Computed values

## monoclinic InGa4As5 [Cm, monoclinic]
r2SCAN+D3(BJ) results
direction-averaged hole mass m_h (harmonic mean): 0.098 m0

## orthorhombic SrCu2O3 [Cmmm, orthorhombic], fluorine dopant on an oxygen site (3-fold site), 1-in-18 replacement
PBEsol results
D(E) averaged from about 0.4 eV below to about 0.4 eV above E_F: 0.315 states/eV per atom

## tetragonal Au5AgZn4 [P4/mmm, tetragonal], (110) facet, t_film = 6.4 Å
PET-MAD-S 1.6 (machine-learned potential) results
surface energy γ: 0.91 J m-2

## monoclinic Li2CoGeS4 [Pc, monoclinic], arsenic dopant on a sulfur site (site 1 of 4), 1-in-16 replacement
HSE06 results
computed largest eigenvalue gap in the neighborhood of the Fermi level: 1.367 eV
computed energy gap between occupied and unoccupied states: 1.367 eV
net spin magnetization integrated over the cell: 13 Bohr magnetons
max. atomic spin moment m_s: 2.589 Bohr magnetons

## monoclinic In2F3 [C2/m, monoclinic], (010) facet, t_film = 8.6 Å
PBEsol results
E_vac − E_VBM: 5.11 eV

## orthorhombic Bi3Sb5O4S8 [Imm2, orthorhombic]
r2SCAN+D3(BJ) results
density: 6.326 g/cm3
average nearest-neighbor distance ⟨d_NN⟩: 2.419 Å
length of lattice vector a: 5.480 Å
unit-cell edge length b: 5.490 Å
cell parameter along the c axis: 27.16 Å
average nearest-neighbor distance around Bi (CN = 4): 2.508 Å

## cubic ThPdPb [F-43m, cubic], neutral missing thorium atom, 24-atom simulation cell
HSE06 results
computed largest eigenvalue gap in the neighborhood of the Fermi level: 0.427 eV
computed energy gap between occupied and unoccupied states: 0.000 eV

## rhombohedral KLi6IrO6 [R-3m, rhombohedral], neutral missing lithium atom, 28-atom simulation cell
r2SCAN results
D(E) averaged from about 0.4 eV below to about 0.4 eV above E_F: 0.173 states/eV per atom
spin polarization near the Fermi level: -94.09 %
net spin magnetization integrated over the cell: 5 Bohr magnetons
max. atomic spin moment m_s: 1.275 Bohr magnetons